LaOsTcO6 (P312, No. 149); r²SCAN; total magnetic moment per atom: 0.00 μB/atom
rhombohedral CsGeCl3 (R3m, No. 160); HSE; computed band gap: 2.29 eV